First-principles data

Compound  Case  Functional  Remark  Result
amorphous InGaZnO<sub>4</sub>  O atom (bonded to 2 In and 2 Zn; 1.81 Å from the defect) at interstitial H (charge +1; as a hydroxyl; nearest metals Zn at 2.3 Å, Zn at 2.5 Å, In at 2.5 Å, In at 2.6 Å and In at 2.8 Å)  LAK on r2SCAN geometries  such values missed their lab check; a learned potential made the glass  ¹⁷O C_Q -3.23 MHz
a-SiO<sub>2</sub> with a surface OH coverage of 4.1 per nm²  reaction O-H* + HfCp(NMe2)3 → O-Hf(C5H5)(NMe2)2* + HNMe2 (HfCp(NMe2)3 = (cyclopentadienyl)tris(dimethylamido)hafnium) at a full inhibitor layer of butyltrihydroxysilane (bound by Si(nBu)(OH)3 + H* → SiC4H11O2* + H2O; 2.8 per nm²), cell footprint 1.45 nm²  HSE06-D3(BJ)//r2SCAN+rVV10  not checked against measurements; an unconfirmed saddle; one patch of a glass that a learned potential made; the slab has a lower form  saddle-point energy relative to the isolated reactants 0.30 eV; activation energy E<sub>a</sub> referenced to the adsorbed state 1.30 eV; ΔE‡ shift of the TS level by the inhibitor (inhibited − uninhibited, best site on each) 1.97 eV